First-principles data

- rhombohedral FeCoO2 (R-3m): DFT (r2SCAN) net spin moment 1.75 Bohr magnetons per atom